adsorbed Cl atom on the bare (111) surface of silver, surface coverage 0.87 /nm²; RPBE; shortest bond from adsorbate Cl to surface Ag 2.70 Å